According to PET-OMat-S (machine-learned potential), HfCo2P2 (P-3m1, No. 164) has an enthalpy of formation of -0.90 eV/atom.